First-principles data

Calculations on Cu2CdSnSSe3 (space group #8) with GGA-PBEsol (remark: without LO-TO splitting) yield a highest zone-center phonon of 305 cm-1.
Calculations on HfPd4Au (space group #216) with OFR2 yield a density of states within about 0.2 eV of the Fermi level of 0.407 states/eV per atom.